First-principles data

Mo10 Nb5 Zr1 in Imma, middle pair by r2SCAN+D3(BJ)-ATM → electronic density of states near the Fermi level (within about 0.4 eV) 0.604 states/eV per atom, binding energy Eb of the defect pair (negative for attraction) 0.007 eV
Hf3 O2 Zr3 in P1 by r²SCAN → electronic density of states near the Fermi level (within about 0.4 eV) 0.456 states/eV per atom, ΔH_mix relative to Zr3O (R-3c) and Hf3O (R-3c) 3.139 meV/atom
SrCaGa4 in F-43m by HISS → electronic density of states near the Fermi level (within about 0.4 eV) 0.374 states/eV per atom
alpha-yttrium trialuminide by rev-vdW-DF2 → electronic density of states near the Fermi level (within about 0.4 eV) 0.330 states/eV per atom
RuCuAl4 in I4/mmm by HSE06 → electronic density of states near the Fermi level (within about 0.4 eV) 0.379 states/eV per atom
Pt1 Rh3 in Pm-3m, neutral N interstitial (N_i), 32-atom cell by r2SCAN-L → electronic density of states near the Fermi level (within about 0.4 eV) 1.509 states/eV per atom
Zr2RuGa8 in P4/mmm, In substituting for Ga (site 2 of 3), 1 in 32 by r²SCAN → electronic density of states near the Fermi level (within about 0.4 eV) 0.351 states/eV per atom
Ta2MoAlN2 in P4/nmm, neutral C interstitial, 48-atom cell by HSE06 → electronic density of states near the Fermi level (within about 0.4 eV) 0.265 states/eV per atom
Mg1 Ni2 Si2 in I4/mmm by r²SCAN → electronic density of states near the Fermi level (within about 0.4 eV) 0.462 states/eV per atom
Ag1 Al1 Cu2 in P4mm by r2SCAN+SOC → electronic density of states near the Fermi level (within about 0.4 eV) 0.255 states/eV per atom
Cu1 Sr2 in C2/m, neutral vacant Cu site (Va_Cu), 36-atom cell by HSE06 → electronic density of states near the Fermi level (within about 0.4 eV) 0.701 states/eV per atom
NbVW2 in F-43m by r²SCAN → electronic density of states near the Fermi level (within about 0.4 eV) 0.835 states/eV per atom
C1 O1 Zr4 in P2/m, neutral interstitial C (C_i), 24-atom cell by GGA-PBEsol → electronic density of states near the Fermi level (within about 0.4 eV) 0.622 states/eV per atom
thallium monotelluride (TlTe) in C2/c by r2SCAN+SOC (remark: doubtful) → electronic density of states near the Fermi level (within about 0.4 eV) 0.297 states/eV per atom
C3 Nb4 Ta1 Ti1 in Cm, neutral vacant Nb site (Va_Nb) (site 2 of 4), 36-atom cell by r²SCAN → electronic density of states near the Fermi level (within about 0.4 eV) 0.464 states/eV per atom
Se10 Sn4 Ta1 in P-3m1 by LDA → electronic density of states near the Fermi level (within about 0.4 eV) 0.210 states/eV per atom